[HSE06 (partly with r²SCAN force constants) + T-matrix and Boltzmann transport] corundum-type Ga2O3, C dopant on an O site (C_O), q = +4, C relaxed off-site to a vacancy–interstitial-like geometry, no electron–phonon scattering, defect density 1e20 cm⁻³, isotropic average (remark: the same calculation in r2SCAN missed its lab check on dopants that give free carriers; the defect's scattering is probably a little low): suppression of the phonon thermal conductivity at 300 K = 39 %, excess thermal resistivity at 300 K = 43 m K/kW
[r²SCAN with spin–orbit coupling + Boltzmann transport with a constant relaxation time] LaOsGe3 (space group No. 107), structure optimized with r2SCAN (remark: the same calculation in r2SCAN missed its lab check on Hall coefficients for a constant mean free path): weak-field ordinary Hall coefficient at 295 K with the magnetic field along the a axis = 4.07 ×10⁻¹⁰ m³/C, 295 K low-field ordinary Hall coefficient (B along c, electrons negative, holes positive) = 3.26 ×10⁻¹⁰ m³/C, direction-averaged initial slope dρ_H/dB of the ordinary Hall resistivity at 295 K (negative if electron-like) = 3.80 ×10⁻¹⁰ m³/C
[r²SCAN+rVV10] phosphosilicate glass (P/Si molar ratio 0.125, simulated as Si32P4O74), reaction Si-O + H2O → Si-OH + H-O of one molecule with one Si-O bond, lowest obtained in a survey of bonds of the same type (remark: this method missed its lab check on reaction energies; the glass is a bond-switching model): ΔE_rxn (vs. free molecule + empty glass, negative = favourable) = -0.87 eV
[r²SCAN+rVV10] HNEtMe adsorbed on bare C54-TiSi2(001), adsorbed as the whole molecule, 0.64 per square nanometre (remark: the thin slab distorts; the surface is metastable, as it has a lower form): shortest N(adsorbate)-Ti(surface) bond length = 2.31 angstrom, maximum change in C–N bond length upon adsorption = 0.033 angstrom, maximum change in C–H bond length upon adsorption = -0.015 angstrom
[DFT (LDA)] parallel bilayer of HfS2 on H-MoTe2 in AbA AbC stacking, site letters run upward, cations lowercase and anions uppercase, layers constrained to equal in-plane lattice constants (remark: not checked against measurements; rough, as the gap is nearly or fully closed): stacking energy referenced to AbA BcA = 87.21 meV per unit cell, vertical separation between the closest atomic planes of neighboring layers = 3.659 angstrom, electrostatic potential jump from the vacuum below to the vacuum above = -435.9 mV
[DFT-HSE06] F on O's site in amorphous In-Zn oxide (In:Zn = 2:1), at an O site originally bonded to Zn at 1.89 Å, Zn at 1.98 Å, In at 2.15 Å, In at 2.18 Å (remark: a learned potential made the glass; not checked against measurements; one site in one model): reaction energy for filling the oxygen vacancy with ½F2 (charge state +2 → +1, Fermi level at the CBM, negative if favorable) = -3.22 eV
[r²SCAN+rVV10] free-standing (011) slab of polar orthorhombic (Pca21) ZrO2 with 8 cation layers, bulk P along [001], H2O surface density of 4 per 38 Å² on each of the two faces (remark: not checked against measurements): Δd_7,8/d_bulk (cation layers counted from the positive-polarization face) = 0.2 %
[r²SCAN+rVV10//rev-vdW-DF2] CHCHCHCHCHO adsorbed on Ir(111) (remark: the same calculation in rev-vdW-DF2 missed its lab check; some starts fell apart, so it may be short-lived): formation energy (gas-phase references: CH4, H2O, H2) = 4.81 eV
[r²SCAN+rVV10] polar orthorhombic (Pca21) HfO2 with Cd on 9.38% of the cation sites and compensating vacancies on 4.69% of the O sites, stress-free, one quasi-random Hf29Cd3O61 cell (remark: not checked against measurements): arithmetic mean of the Voigt and Reuss bulk moduli = 211 GPa, shear modulus (Voigt–Reuss–Hill average) = 87 GPa
[DFT-HSE06] Sc6Pb5 (space group Ibam), r2SCAN structure, axes c < a < b: mean Fermi velocity v_F = 2.88 ×10⁵ m/s
[BEEF-vdW on rev-vdW-DF2 geometries] bare monoclinic HfO2(-111), ordered monolayer of the phosphonic acid C11H23O3P (R-PO(OH)2 → RPO3H* + H*, R = undec-10-enyl, H* on a surface anion), 2.29 molecules per nm², 1 per cell (remark: this kind of calculation missed its lab check; such changes were mostly too negative; protons moved, so the layer isn't quite the equation's product): coating-induced vacuum level shift without band bending = -1.02 eV
[RPBE//rev-vdW-DF2] CH2CHC* on Co/Si-terminated CoSi(100) (remark: the same calculation in rev-vdW-DF2 missed its lab check): reaction energy of formation from gaseous CH4 and gaseous H2 = 4.31 eV
[DFT (LDA)] wurtzite Al0.75Sc0.25N containing 12.5 at.% yttrium relative to total cations, zero stress, one Al30Sc12Y6N48 special quasirandom structure (SQS): static relative permittivity ε_r normal to c at constant strain = 10.38, static dielectric tensor component ε_33 at fixed strain = 15.04
[RPBE//r²SCAN+rVV10] restructured amorphous SiO2 bearing OH groups, of which 2.8 per nm² have been replaced with fluorine, reaction OH(surface) + HF(g) → F(surface) + H2O(g), 1.45 nm^2 surface supercell (remark: not checked against measurements; one patch of a glass that a learned potential made): mean ΔE_rxn from zero up to this coverage = -0.41 eV, incremental reaction energy, averaged from 1.4 per nm² up to this coverage = -0.41 eV
[RPBE//r²SCAN+rVV10] otherwise clean Si(001)-2×1, reaction Br* + H* → HBr(g) (recombinative desorption) at neighbouring atoms of two dimers in one row (Si-Br and Ge-H), 2.36 nm² cell (remark: r2SCAN+rVV10 missed its lab check on barriers; a state with two lone dangling bonds may have a lower, spin-polarized form; no saddle was found): activation energy barrier (E_a) = 1.55 eV
[PBEsol on HSE06 geometries] 4H-SiC (space group No. 186), O at an interstitial site (O_i), 4H polytype, charge -1, spin 1/2, about Cs symmetry, nucleus: C with 4 Si at 1.88 to 1.89 Å, 4.47 Å from the atom with the most spin, mean of 2 alike (remark: this charge is never the stable one; probably depends on the cell's size): isotropic ¹³C hyperfine coupling constant = 24.5 MHz, dipolar part of the ¹³C hyperfine interaction, (A∥ − A_iso)/2 = 0.93 MHz, atomic spin population (Voronoi partitioning) = 0.012 electrons